Simulation summary

Task: estimate the r2SCAN ΔSCF on r2SCAN+rVV10 geometries result for an O atom (in C3CoNO4; bonded to C; O-C 1.17 Å) of reacted Co(CO)3(NO) (split into C2CoNO3 (on Ir) and CO (on Ir and O)) on 0.25 ML O(fcc)/Ir(111)-(2×2) (at a coverage of 0.98/nm²) (remark: its lab check passed, but had no case like this; other products may be lower).
Answer: EB(O 1s) (EF = 0, calibrated to one experimental line) 531.00 eV

Task: estimate the PBEsol result for the band of the O-H stretch of OH bonded to Hf (the highest in wavenumber of 3 such; one mode per cell) at the reacting site before the step Hf-O-H* + SiH(NMe2)3 → Hf-O-SiH(NMe2)2* + HNMe2 (earlier: HfCl4 binds at O-H and loses Cl as HCl, then H2O replaces the grafted group's Cl with OH, releasing HCl (three times)) on α-cristobalite SiO2(101) with a single-silanol density of 4.9 nm⁻² (cell area 1.6 nm²) (remark: not checked against measurements; rough, from few k-points).
Answer: IR intensity per cell summed over both in-plane directions 78 km/mol